Calculated properties

When the bimolecular surface reaction of RhCl(PF3)2 and BH2 adsorbates to Rh(PF3)2 and BH2Cl adsorbates on the (211) face of rhodium is calculated with RPBE//rev-vdW-DF2 (remark: a bond is so stretched that an adsorbate may be little more than its pieces; the barrier may be far too high, as the path may not begin at the reactant's lowest pose; the path may not begin at the reactant's pose; no saddle, as the path falls straight to the products), the activation energy along the proposed path, from separately adsorbed reactants is 0.80 eV.

We ran optB88-vdW//rev-vdW-DF2 on the surface step H<sub>2</sub>O* + I* → HI* + OH* on the (111) face of platinum (remark: the same calculation in rev-vdW-DF2 missed its lab check; probably too high; no saddle, and the path may rise further; the top lies below the separated reactants or products) and found that its activation energy along the proposed path, from separately adsorbed reactants is 2.07 eV.

We ran rev-vdW-DF2 on O* + HI* → I* + OH* on Cu(111) (remark: this method missed its lab check; probably too high; no saddle, as the path falls straight to the products; the top lies below the separated reactants or products) and found that its activation energy along the proposed path, from separately adsorbed reactants is -0.10 eV.

When the surface reaction of adsorbed ScI<sub>2</sub> with adsorbed H, giving adsorbed ScI and HI, on the mixed Sc/Si-terminated (010) face of ScSi with axes ordered c < a < b is calculated with RPBE//rev-vdW-DF2 (remark: close to its periodic image, so may depend on the cell's size; a lower minimum lies just before the saddle; no saddle, and the path may rise further; the top lies below the separated reactants or products), the activation energy along the proposed path, from separately adsorbed reactants is 2.58 eV.